First-principles data

Calculations on a zinc substitutional on gallium in a sheet of ordered Al0.5Ga0.5Cl3 (1 of 4 replaced) with DFT-PBEsol yield a computed largest gap near EF of 3.724 eV and a computed E_LUMO − E_HOMO of 0.000 eV.